single Al atom on suspended graphene with one C vacancy and N substituted at all 3 rim sites, at the transition state for passing through; r²SCAN+rVV10 (remark: the spin state depends on the k-mesh); Hirshfeld moment of Al: 0.02 μB; net spin moment: 1 μB